{"compound": "Rb2MoOCl5", "space_group": "I4mm", "method": "PBEsol+U+SOC", "maximum local spin moment [μ_B]": 1.004, "maximum absolute local orbital moment [μ_B]": 0.043}
{"compound": "NaLi2CrF6", "space_group": "R-3", "method": "MS1", "maximum local spin moment [μ_B]": 2.837}